compound; system; functional; remark; change in apparent activation energy relative to the clean surface, both measured from the gas phase [eV]
decomposition of (CH3)2NNH2* to CH3N(CH2)NH2* + H* over Ru(0001) in the presence of coadsorbed cyclopentadienyl (Cp) at 1.9 nm⁻²; simulation cell of 1.59 nm² in the surface plane; rev-vdW-DF2; "this method missed its lab check on clean surfaces' barriers; the clean surface's cell may differ in width"; 0.64
reaction MoO2(acac)2* → MoO(acac)2* + O* on Mo(110) precovered with 4.6 O per nm²; 1.75 nm² cell, acac: acetylacetonate; optB88-vdW//rev-vdW-DF2; "the same calculation in rev-vdW-DF2 missed its lab check on clean surfaces' barriers; the barrier may be too high, as the path starts above the reactants' lowest state; the saddle has no imaginary mode on a rigid slab; it binds differently on the clean surface"; 0.78
reaction Ir(C2H4)2(acac)* → Ir(C2H4)(acac)* + C2H4* on Ir(211) precovered with 1.6 acac per nm²; 1.82 nm² cell, acac: acetylacetonate; RPBE//rev-vdW-DF2; "the layer has a lower arrangement that the search missed; the barrier may be too high, as the path starts above the reactants' lowest state; the layer rearranges into a higher form than its reference, and a lower one may exist; the search may have missed a lower arrangement of the layer; DFT didn't follow the whole path; the clean surface's value is doubtful"; 1.28
the reaction CH3CH(CH2)CH3* → CH3C(CH2)CH3* + H* on Al-terminated Al3Ta(110) precovered with 17.2 Al per nm²; 1.4 nm² cell; rev-vdW-DF2; "this method missed its lab check on clean surfaces' barriers; it binds differently on the clean surface"; 0.37
reaction RhCp(CO)2* → Rh(CO)2* + (Cp)* on Rh(211) precovered with 1.7 (Cp) per nm²; simulation cell of 1.78 nm² in the surface plane; RPBE//rev-vdW-DF2; "the layer rearranges into a higher form than its reference, and a lower one may exist; the search may have missed a lower arrangement of the layer; the clean surface's value is doubtful"; 1.53
reaction Ti(N(CH3)2)3(Cp)* → Ti(N(CH3)2)2(Cp)* + N(CH3)2* on Si-terminated C54-TiSi2(111) precovered with 13.2 H per nm²; simulation cell of 1.82 nm² in the surface plane; optB88-vdW//rev-vdW-DF2; "the same calculation in rev-vdW-DF2 missed its lab check on clean surfaces' barriers; the surface itself rearranges; counts from the reactant's rearranged layer; the top may be too high, as its layer is in a higher form than the reactant's; the search may have missed a lower arrangement of the layer; may include a further rebuilding of the surface; it binds differently on the clean surface"; 1.07
reaction Ni(CH2CHCH2)(Cp)* → Ni(CH2CHCH)(Cp)* + H* on Ni-terminated δ-Ni2Si(100) (axes b < a < c) precovered with 1.9 CH2CHCH2 per nm²; simulation cell of 1.05 nm² in the surface plane; r2SCAN+rVV10//rev-vdW-DF2; "the same calculation in rev-vdW-DF2 missed its lab check on clean surfaces' barriers; the layer rearranges into a higher form than its reference, and a lower one may exist; it binds differently on the clean surface"; 1.59
H loss from SiH3Cl* to give SiH2Cl* and H* on the Si-terminated (111) facet of CoSi2 already carrying 5.4 Co adatoms per nm²; simulation cell of 1.12 nm² in the surface plane; RPBE//rev-vdW-DF2; "it binds differently on the clean surface; DFT didn't follow the whole path; the clean surface's value is doubtful"; -1.96
the reaction SiH2I2* → SiH2I* + I* on Si-terminated tetragonal MoSi2(112) precovered with 4.0 PF3 per nm²; 1.24 nm² cell; rev-vdW-DF2; "this method missed its lab check on clean surfaces' barriers; the layer has a lower arrangement that the search missed; the surface itself rearranges; counts from the reactant's rearranged layer; the top may be too high, as its layer is in a higher form than the reactant's; the search may have missed a lower arrangement of the layer; only an estimate, as no saddle converged; it binds differently on the clean surface"; 0.28
reaction Ru(dmbd)(CO)3* → Ru(CH3C(CH2)C(CH2)CH2)(CO)3* + H* on Al-terminated RuAl(100) precovered with 6.2 CH3 per nm²; 1.61 nm² cell, dmbd: 2,3-dimethylbutadiene; r2SCAN+rVV10//rev-vdW-DF2; "the same calculation in rev-vdW-DF2 missed its lab check on clean surfaces' barriers; the barrier may be too high, as the path starts above the reactants' lowest state; it binds differently on the clean surface"; 1.63
the reaction Si3H8* → SiH3SiHSiH3* + H* on Ru/Si-terminated CsCl-type RuSi(110) precovered with 2.1 tmm per nm²; 0.97 nm² cell, tmm: trimethylenemethane; rev-vdW-DF2; "this method missed its lab check on clean surfaces' barriers; the barrier may be far too high, as the path may not begin at the reactant's lowest pose; the clean surface was searched harder than the layer"; 0.90
SiHCl3* → SiHCl2* + Cl* on Si-terminated NbSi2(10-12) with 9.1 Cl nm⁻² preadsorbed; simulation cell of 1.53 nm² in the surface plane; rev-vdW-DF2; "this method missed its lab check on clean surfaces' barriers; the layer has a lower arrangement that the search missed; the surface itself rearranges; counts from the reactant's rearranged layer; the top may be too high, as its layer is in a higher form than the reactant's; the search may have missed a lower arrangement of the layer; may include a further rebuilding of the surface; the clean surface's value is doubtful; it binds differently on the clean surface"; 2.16
the reaction Si2Cl6* → 2 SiCl3* on Si-terminated IrSi(011) (axes b < a < c) precovered with 3.8 PF3 per nm²; 1.57 nm² cell; rev-vdW-DF2; "this method missed its lab check on clean surfaces' barriers; only an estimate, as no saddle converged; the clean surface's value is doubtful; it binds differently on the clean surface"; 1.50
the reaction AlH3(N(CH3)3)* → AlH2(N(CH3)3)* + H* on Al-terminated θ-CuAl2(001) precovered with 1.1 hfac per nm²; 1.83 nm² cell, hfac: hexafluoroacetylacetonate; RPBE//rev-vdW-DF2; the clean surface's cell may differ in width; -0.22
Ti(CH3)Cl3_ad → TiCl3_ad + CH3_ad on C-precovered Al3Ti(110) (Al-term., 10.7 C_ad/nm²); simulation cell of 1.4 nm² in the surface plane; optB88-vdW//rev-vdW-DF2; "the same calculation in rev-vdW-DF2 missed its lab check on clean surfaces' barriers; the layer has a lower arrangement that the search missed; the surface itself rearranges; counts from the reactant's rearranged layer; the top may be too high, as its layer is in a higher form than the reactant's; may include a further rebuilding of the surface; the clean surface was searched harder than the layer"; -1.81
reaction SiH3CH3* → SiH2CH3* + H* on Si-terminated MnP-type RhSi(011) (axes b < a < c) precovered with 4.4 PF3 per nm²; simulation cell of 1.58 nm² in the surface plane; RPBE//rev-vdW-DF2; it binds differently on the clean surface; 0.72